## the reaction Mo(CH3C(CH2)(CH3)N)((CH3)3CN)* → Mo((CH3)3CN)* + CH3C(CH2)(CH3)N* on Mo(111)
r²SCAN+rVV10//rev-vdW-DF2 results
remark: the same calculation in rev-vdW-DF2 missed its lab check
ETS − EIS, with the adsorbed reactant as initial state: 1.28 eV

## C6H6* dissociation to cyclo[CCHCHCHCHCH]* and H* over Ru(0001)
optB88-vdW//rev-vdW-DF2 results
remark: the same calculation in rev-vdW-DF2 missed its lab check
ETS − EIS, with the adsorbed reactant as initial state: 0.90 eV
transition-state level on the energy profile, with the gas-phase reactant as zero: -1.30 eV

## Al(CH2CHCH2)(C2H5)2* fragmentation step giving Al(CH2CHCH2)(C2H5)* + C2H5* on a CoAl(110) slab with an Al/Co mixed termination
r²SCAN+rVV10//rev-vdW-DF2 results
remark: the same calculation in rev-vdW-DF2 missed its lab check; a bond is so stretched that an adsorbate may be little more than its pieces; close to its periodic image, so may depend on the cell's size; the barrier may be far too high, as the path may not begin at the reactant's lowest pose; the path may not begin at the reactant's pose; the slab's lower magnetic state isn't used
ETS − EIS, with the adsorbed reactant as initial state: 0.13 eV

## the reaction Rh(EtCp)(chd)* → Rh(cyclo[C(CHCH3)CHCHCHCH])(chd)* + H* on Rh(211), chd: 1,3-cyclohexadiene
r²SCAN+rVV10//rev-vdW-DF2 results
remark: the same calculation in rev-vdW-DF2 missed its lab check; the slab's lower magnetic state isn't used
ETS − EIS, with the adsorbed reactant as initial state: 0.72 eV
transition-state level on the energy profile, with the gas-phase reactant as zero: -3.52 eV

## decomposition of surface-bound CH3CH(CH3)C(CH3)CH3 to CH3C(CH3)C(CH3)CH3* and H* on Ru/Si-terminated CsCl-type RuSi (110)
RPBE//rev-vdW-DF2 results
remark: the top lies below the separated reactants or products
ETS − EIS, with the adsorbed reactant as initial state: 0.17 eV

## the reaction CH3NH* → CH3* + NH* on Al-terminated Al3Ta(110)
RPBE//rev-vdW-DF2 results
remark: the program warned about an electronic state
ETS − EIS, with the adsorbed reactant as initial state: 2.11 eV

## reaction SiCl2OH* → SiCl2* + OH* on Mo/Si-terminated tetragonal MoSi2(110)
RPBE//rev-vdW-DF2 results
ETS − EIS, with the adsorbed reactant as initial state: 0.49 eV

## the reaction AlClF2* → AlClF* + F* on Al-terminated RuAl(100)
r²SCAN+rVV10//rev-vdW-DF2 results
remark: the same calculation in rev-vdW-DF2 missed its lab check
ETS − EIS, with the adsorbed reactant as initial state: 1.36 eV
transition-state level on the energy profile, with the gas-phase reactant as zero: -1.71 eV

## the reaction Ir(CF3C(O)CC(CF3)O)(CO)2* → Ir(CO)2* + CF3C(O)CC(CF3)O* on Ir(211)
r²SCAN+rVV10//rev-vdW-DF2 results
remark: the same calculation in rev-vdW-DF2 missed its lab check
ETS − EIS, with the adsorbed reactant as initial state: 0.19 eV

## reaction cyclo[C(CH3)(SiH2)CHCHCHCH]* → (MeCp)* + SiH2* on Sc/Si-terminated ScSi(010) (axes c < a < b)
rev-vdW-DF2 results
remark: this method missed its lab check; the program warned about an electronic state
ETS − EIS, with the adsorbed reactant as initial state: 0.38 eV

## W(CO)6* → W(CO)5* + CO* on W(110)
RPBE//rev-vdW-DF2 results
remark: the path may rise further; only an estimate, as no saddle converged; the reactant is unbound in this method, so this means little
ETS − EIS, with the adsorbed reactant as initial state: 1.00 eV

## bond scission of adsorbed BH2Cl that gives BHCl* and H* on copper (111)
optB88-vdW//rev-vdW-DF2 results
remark: the same calculation in rev-vdW-DF2 missed its lab check
ETS − EIS, with the adsorbed reactant as initial state: 0.60 eV
transition-state level on the energy profile, with the gas-phase reactant as zero: -0.31 eV

## the reaction COOH* → CO2* + H* on Si-terminated TaSi2(10-12)
r²SCAN+rVV10//rev-vdW-DF2 results
remark: the same calculation in rev-vdW-DF2 missed its lab check
ETS − EIS, with the adsorbed reactant as initial state: 0.80 eV

## surface dissociation step CH3NH2* + * → CH2NH2* + H* on Ni/Si-terminated NiSi(111)
RPBE//rev-vdW-DF2 results
remark: a much lower path may exist
ETS − EIS, with the adsorbed reactant as initial state: 1.70 eV
transition-state level on the energy profile, with the gas-phase reactant as zero: 0.84 eV

## Mo(NH2)Br4* decomposition to Mo(NH)Br4* + H* over Mo/N-terminated β-Mo2N(001)
rev-vdW-DF2 results
remark: this method missed its lab check
ETS − EIS, with the adsorbed reactant as initial state: 1.29 eV

## reaction Al(CH3CH(CH2)CH3)* → Al* + CH3CH(CH2)CH3* on Al/Sc-terminated Al3Sc(111) precovered with 13.8 Al per nm², 1.16 nm² of surface per periodic cell
rev-vdW-DF2 results
remark: this method missed its lab check on clean surfaces' barriers
ETS − EIS, with the adsorbed reactant as initial state: 0.84 eV
reverse barrier referenced to the products adsorbed separately: 0.44 eV
change in transition-state energy from the clean surface, with both energies relative to the gas: -0.07 eV